DFT results

gas-phase dissociative ionization e⁻ + P(tBu) → P + tBu⁺ + 2 e⁻ by B2GP-PLYP-D3(BJ)//ωB97X-D3(BJ) (remark: not checked against measurements) → thermochemical threshold Eth(0 K) 9.08 eV
the gas-phase dissociative ionization e⁻ + Ir(iPr-amd)(CO) → Ir(CO)⁺ + iPr-amd + 2 e⁻, iPr-amd: N,N'-diisopropylacetamidinato by PBE0-D3(BJ)//ωB97X-D3(BJ) (remark: not checked against measurements) → thermochemical threshold Eth(0 K) 12.22 eV
gas-phase dissociative ionization e⁻ + GaMe2(NHMe) → GaMe2 + NHMe⁺ (rearranged) + 2 e⁻ by B2GP-PLYP-D3(BJ)//ωB97X-D3(BJ) (remark: not checked against measurements) → thermochemical threshold Eth(0 K) 9.66 eV
electron-induced cleavage of a free GeH(CF3) molecule into neutral GeH, the CF3⁺ fragment ion and 2 outgoing electrons by CCSD(T)//ωB97X-D3(BJ) (remark: not checked against measurements) → thermochemical threshold Eth(0 K) 11.74 eV